Calculated properties

## Ta₃W₁₃ (space group Amm2, #38), neutral C in an interstitial position, 32-atom cell, Ta-rich
DFT-HSE06 results
remark: doubtful: it includes the strain energy of another functional's geometry
E_form: 1.07 eV

## Hf3Ru2Ir (space group P4/mmm), neutral Ru-on-Ir antisite, 24-atom cell, from the pure elements
revTPSS results
remark: doubtful: it includes the strain energy of another functional's geometry
E_form: 0.19 eV